| compound | symmetry | case | theory | remark | electron affinity [eV] |
|---|---|---|---|---|---|
| MgHf2O5 | Cmcm | (001) surface, 15.5 Å film | PBEsol | - | 1.75 |
| (110) orthorhombic AgYSrSSe2 surface | Cmcm, #63 | t_film = 3.9 Å | HSE03 | - | 3.26 |
| (110) cubic NiKCs2F6 surface | Fm-3m, #225 | t_film = 12.5 Å | PBEsol | doubtful | 4.90 |
| Sn3As2S6 | P-3 | (10-11) surface, 8.8 Å film | HSE06 | - | 3.33 |
| InGa3P2As2 | Cm | (010) surface, 4.0 Å film | r2SCAN | - | 3.58 |
| (110) tetragonal SnGa2Te surface | I-42d, #122 | t_film = 6.5 Å | HISS+SOC | - | 4.43 |
| (010) orthorhombic BeRbCl3 surface | Cmc2_1, #36 | t_film = 13.7 Å | MS2 | - | 1.21 |
| rhombohedral boron monoselenide | R3m, #160 | free-standing 2D crystal, 2 layers thick | TASK | - | 2.33 |
| monoclinic Sn3Ge2S2Se8 | Cm, #8 | free-standing 2D crystal, 2 layers thick | LDA | doubtful | 5.82 |
| (100) orthorhombic potassium monophosphide surface | P2_12_12_1, #19 | t_film = 15.0 Å | HISS | - | 2.51 |
| AlGaSe2 | - | free-standing 2D crystal | HSE06 | doubtful | 3.19 |
| (100) tetragonal LaNaRb2F6 surface | I4/m, #87 | t_film = 6.3 Å | HISS | - | 1.14 |
| InSb2Se | P-1 | (010) surface, 7.0 Å film | sX-LDA | - | 3.86 |
| (010) orthorhombic Ag2SiSeTe2 surface | Cmc2_1, #36 | t_film = 7.4 Å | PBEsol | - | 4.14 |
| (101) tetragonal Tl2SeI4 surface | I4/mmm, #139 | t_film = 17.6 Å | TASK | - | 3.49 |
| (100) tetragonal MoCs2OF5 surface | I4mm, #107 | t_film = 12.9 Å | HSEsol | - | 2.77 |